DFT results

When a neutral P vacancy (V(P)) (next to 1 Ga and 3 In) in In2GaP2Sb (P3m1) (simulation box of 24 atoms) is calculated with PBE+D3(BJ) (remark: doubtful: the moment doesn't fit the electron count, so bands are partly filled on this k-mesh), the M_tot per cell is 0.725 μB and the maximum spin magnetic moment on a single atom is 0.155 μB.